AuAlO2 [I-42d] (constrained to the AgAlO2 lattice) was studied in DFT-LDA, where its density of states within about 0.2 eV of the Fermi level equals 0.405 states/eV per atom.
Within WC, CaAg6Ge2 [P4/mmm] (constrained to the CaAg6Sn2 lattice) is found to have a density of states within about 0.2 eV of the Fermi level of 0.283 states/eV per atom.
BaNbP2 [R-3m] was studied in HSE, where its density of states within about 0.2 eV of the Fermi level equals 0.528 states/eV per atom and its mean Fermi velocity equals 4.442 10⁵ m/s.
Ba2Zn2Sn [C2/c] was studied in HSE, where its density of states within about 0.2 eV of the Fermi level equals 0.506 states/eV per atom.
VB (vanadium monoboride) [Pnma] was studied in r²SCAN, where its density of states within about 0.2 eV of the Fermi level equals 0.249 states/eV per atom.
Within GGA-PBEsol, Al2Ga2N3As [P3m1] (-1.2% axial strain in the [0001] direction) is found to have a density of states within about 0.2 eV of the Fermi level of 0.152 states/eV per atom, an energy relative to the unstrained cell of 1.490 meV/atom and a uniaxial stress, positive in tension of -2.773 GPa.
Pt2NiGe3 [R3m] was studied in r2SCAN+rVV10, where its density of states within about 0.2 eV of the Fermi level equals 0.523 states/eV per atom.
Pd2Se3 [R-3m] (at 3 GPa) was studied in optB88-vdW, where its density of states within about 0.2 eV of the Fermi level equals 0.528 states/eV per atom.
Within WC, ZnSc2GeO6 [P4/mmm] (constrained to the ZnIn2GeO6 lattice) is found to have a density of states within about 0.2 eV of the Fermi level of 0.125 states/eV per atom.
TiNiCu4Al2 [Pmmm] (-1% biaxial strain in the (010) plane) was studied in HSEsol, where its density of states within about 0.2 eV of the Fermi level equals 0.407 states/eV per atom.
Within GGA-PBEsol, Sr3Zn2Sn2 [Immm] ((001)-plane biaxial strain: +3%) is found to have a density of states within about 0.2 eV of the Fermi level of 0.387 states/eV per atom, an energy relative to the unstrained cell of 12.05 meV/atom and a mean in-plane stress, positive in tension of 2.204 GPa.
Within r²SCAN, Au6In2Sn [C2/m] is found to have a density of states within about 0.2 eV of the Fermi level of 0.286 states/eV per atom.
Within TASK, CsHfI3 [P63/mmc] is found to have a density of states within about 0.2 eV of the Fermi level of 0.502 states/eV per atom.
CaPdSnGe [R3m] (constrained to the CaPdGaGe lattice) was studied in vdW-DF2, where its density of states within about 0.2 eV of the Fermi level equals 0.449 states/eV per atom and its mean Fermi velocity equals 5.024 10⁵ m/s.
Within WC, La5As4Bi [I4/mmm] (-3% axial strain in the [110] direction) is found to have a density of states within about 0.2 eV of the Fermi level of 0.104 states/eV per atom.
Mo2Al3 [I4/mmm] (under 6 GPa) was studied in GGA-PBEsol, where its density of states within about 0.2 eV of the Fermi level equals 0.540 states/eV per atom.
FeSi2 (iron disilicide) [P4/mmm] was studied in GGA-PBEsol, where its density of states within about 0.2 eV of the Fermi level equals 0.392 states/eV per atom and its mean Fermi velocity equals 2.349 10⁵ m/s.
RuAlCo [Pmm2] was studied in DFT-LDA (remark: not the ground state), where its density of states within about 0.2 eV of the Fermi level equals 0.706 states/eV per atom, its spin polarisation near the Fermi level equals 4.65 % and its largest spin moment on one atom equals 0.958 μB.
MnCo3Al2 [Cmmm] (at 8 GPa) was studied in TASK, where its density of states within about 0.2 eV of the Fermi level equals 0.369 states/eV per atom, its spin polarisation near the Fermi level equals 32.66 % and its largest spin moment on one atom equals 3.452 μB.
Within vdW-DF3-opt1, F [I4/mmm] is found to have a density of states within about 0.2 eV of the Fermi level of 0.546 states/eV per atom and a mean Fermi velocity of 6.813 10⁵ m/s.
Within MS-PBEl, V2MoAl [P42/mmc] (-1.5% uniaxial strain along [110]) is found to have a density of states within about 0.2 eV of the Fermi level of 1.291 states/eV per atom.
Within GGA-PBEsol, orthorhombic chromium monoboride (sheared by +3% between the [001] and [010] axes) is found to have a density of states within about 0.2 eV of the Fermi level of 0.666 states/eV per atom, a mean Fermi velocity of 3.410 10⁵ m/s, an energy relative to the unstrained cell of 5.543 meV/atom and a shear stress of 7.211 GPa.
Ir3Se4 [R-3m] was studied in r2SCAN+rVV10, where its density of states within about 0.2 eV of the Fermi level equals 0.724 states/eV per atom.
Zr4Pt2NiPd [Pm] (+0.8% biaxial strain in the (001) plane) was studied in r2SCAN-L, where its density of states within about 0.2 eV of the Fermi level equals 0.778 states/eV per atom.
Within SCAN, TiVNbN3 [P3m1] (constrained to the TiVCrN3 lattice) is found to have a density of states within about 0.2 eV of the Fermi level of 0.538 states/eV per atom.
NbCu [P4/nmm] was studied in GGA-PBEsol, where its density of states within about 0.2 eV of the Fermi level equals 0.961 states/eV per atom and its mean Fermi velocity equals 2.981 10⁵ m/s.
Within MGGAC, TiRh4Zn2Ge [P4/mmm] ((001)-plane biaxial strain: -1%) is found to have a density of states within about 0.2 eV of the Fermi level of 0.258 states/eV per atom.
D022 TaPd3 [I4/mmm] (+2.4% uniaxial strain along [100]) was studied in r²SCAN, where its density of states within about 0.2 eV of the Fermi level equals 0.351 states/eV per atom, its mean Fermi velocity equals 5.449 10⁵ m/s, its energy relative to the unstrained cell equals 4.188 meV/atom and its uniaxial stress, positive in tension equals 3.653 GPa.
SrRhCoSnSi [Imm2] was studied in TM, where its density of states within about 0.2 eV of the Fermi level equals 0.392 states/eV per atom.
Within r²SCAN, CoNi6Sb [P4/mmm] (+1% biaxial strain in the (110) plane) is found to have a density of states within about 0.2 eV of the Fermi level of 0.922 states/eV per atom, a spin polarisation near the Fermi level of -64.23 %, a largest spin moment on one atom of 2.093 μB, an energy relative to the unstrained cell of 2.274 meV/atom and a mean in-plane stress, positive in tension of 3.310 GPa.
Rb3OsS4 [I4/mmm] was studied in r²SCAN, where its density of states within about 0.2 eV of the Fermi level equals 0.566 states/eV per atom, its spin polarisation near the Fermi level equals 53.05 % and its largest spin moment on one atom equals 0.838 μB.
L10 VRh (-1% axial strain in the [100] direction) was studied in HISS, where its density of states within about 0.2 eV of the Fermi level equals 0.724 states/eV per atom, its mean Fermi velocity equals 6.444 10⁵ m/s, its energy relative to the unstrained cell equals 1.727 meV/atom and its uniaxial stress, positive in tension equals -4.250 GPa.